First-principles data

According to RPBE//r²SCAN+rVV10, the removal of one surface atom as LaF3(g) on hexagonal La2O3 (0001), bare before modification, with 7.5 O/nm² substituted by 2 F each (in-plane supercell area: 1.20 nm2) (remark: not checked against measurements; a rebuilt layer, which a real surface needn't reach; an upper bound) has a removal energy (at the easiest site found, with any ligands taken from the surface) of 5.49 eV.
According to r²SCAN+rVV10 on r²SCAN geometries, the recoil ejection of F from the surface of initially bare cubic TaN(100), then modified (added F: 5.2 per nm²) (fluorine at the very top of the slab, attached through 1 F–Ta bond, recoiling perpendicularly outward, 0 K, 0.77 nm² cell) (remark: not checked against measurements; r2SCAN probably overstates the slab's magnetism) has a frozen-atom removal energy (to take neutral F far away with every atom frozen) of 6.07 eV.
At the HSE06 on r²SCAN geometries level, a Zn atom (bonded to 4 O; 3.51 Å from the defect) at an O vacancy with one H 2.8 Å away (charge -1; as H on metal; the missing O was bonded to 2 Ga and 1 Zn; the metals nearest to the vacant site are Ga at 1.5 Å, Zn at 1.9 Å, Ga at 2.1 Å, Zn at 3.3 Å and Ga at 3.4 Å) in amorphous ternary oxide containing gallium and zinc in a mole ratio of 1 to 1 (remark: such values missed their lab check; a learned potential made the glass; metals trap two of the electrons) shows a quadrupole coupling C_Q of ⁶⁷Zn of -24.3 MHz.
According to r²SCAN+rVV10, a perovskite SrZrO3 supercell of 8 formula units with 1 Zr replaced by Y and another 1 by Nb (lowest-energy configuration found, zero stress, space group P-1, pseudocubic axes with a ≤ b ≤ c) (remark: not checked against measurements) has a lattice constant a of 4.100 Å, a lattice constant b of 4.108 Å, a lattice constant c of 4.111 Å, a volume per formula unit of 69.22 Å³, a mean bond angle at the anions that join octahedra of 155.1 degrees and a largest deviation of a cell angle from 90° of 0.5 degrees.
At the r2SCAN level, diffusion of the pair of substitutional Cl and a vacancy on Al sites along the Σ5 (310)[001] symmetric tilt grain boundary in θ-CuAl2 (remark: not checked against measurements) shows a migration barrier (along [001]) of 1.51 eV.
At the r²SCAN on r²SCAN+rVV10 geometries level, a C atom (bonded to N and 3 C; one of 2 alike) of intact adsorbed Mo(NtBu)2(NMe2)2 on HfO2(-111) (monoclinic, hydroxylated, 2.3 terminal OH nm⁻² + 2.3 bridging OH nm⁻²) (adsorbed at an areal density of 0.57/nm²) shows a Bader charge of C (ground state) of 0.45 e, a Bader charge of C (with the core hole, counting its charge) of -0.67 e, an adsorbate's gain of Bader electrons with the core hole (which overstates the charge transfer) of 0.13 and a range of the initial-state C 1s shifts over the like atoms (highest less lowest) of 0.15 eV.
According to r²SCAN+rVV10, a single Fe adatom on Re(0001) (remark: this method missed its lab check on barriers) has a hopping diffusion barrier in the easiest direction of 0.203 eV.
According to HSE06 ΔSCF on r²SCAN+rVV10 geometries, a surface O atom (bonded to H and Zn, and to Al of the adsorbate; donating an H bond to O; level with the adsorbate-free surface's top heavy atom) beside the adsorbed product of the step O-H* + AlMe2(OiPr) → O-AlMe(OiPr)* + CH4 on hydroxylated wurtzite ZnO(10-10) with 3.0 terminal OH, 3.0 bridging OH and 3.0 H2O per nm² (adsorbed at an areal density of 0.75/nm²) (remark: its lab check passed, but had no case like this; the product may have lower forms) has a core-level O 1s binding energy (from the vacuum level of the adsorbate-free surface, calibrated to one measured line) of 536.27 eV and a core-level O 1s binding-energy shift (relative to the substrate's own line) of 1.32 eV.
According to RPBE, a 4-atom palladium nucleus on the clean TiC(100) surface (no reaction with the surface) (remark: the same calculation in r2SCAN+rVV10 missed its lab check) has an energy of the heaped or upright form less the flat-lying form of 0.91 eV.
According to r²SCAN+rVV10//rev-vdW-DF2, cyclic C(CH3)(O)CHCHCHCH adsorbed on the Rh(100) surface (remark: the same calculation in rev-vdW-DF2 missed its lab check) has a formation energy (against CH4(g), H2O(g) and H2(g)) of 5.00 eV.
According to r²SCAN molecular dynamics, the recoil ejection of ZrF2 from the surface of fluorinated m-ZrO2 (001) bearing 7.5 bridge-bonded F per nm² (outward-normal kick to the whole ZrF2 group incl. shared ligands, 4 Zr-O and 2 F-Zr bonds to the surface, Zr 1.14 Å below the highest atom, 1.07 nm² cell, 0 K, one trajectory, 13.88 eV recoil, departing fragment = kicked atoms plus ligands that stayed on them, minus any that broke away) has a magnetic moment within the departing fragment's atomic spheres (at 13.13 fs) of 0.00 μB, a magnetic moment within the departing fragment's atomic spheres (at 24.28 fs) of 0.00 μB, a magnetic moment within the departing fragment's atomic spheres (at 39.28 fs) of 0.00 μB, a magnetic moment within the departing fragment's atomic spheres (at 56.26 fs) of 0.00 μB, a magnetic moment within the departing fragment's atomic spheres (at 76.46 fs) of 0.00 μB and a magnetic moment within the departing fragment's atomic spheres (at 102.79 fs) of 0.00 μB.
At the PBEsol on HSE06 geometries level, Be on Ga's site next to Fe on Ga's site in wurtzite GaN [P63mc] (charge 0, spin 3, about C1 symmetry, nucleus: Fe with 4 N at 1.96 to 1.98 Å, part of the defect and with the most spin) (remark: a state with opposed spins is lower; not HSE06's ground state; not a gapped ground state in this method) shows a net spin on the atom (in its Voronoi cell) of 3.844 electrons.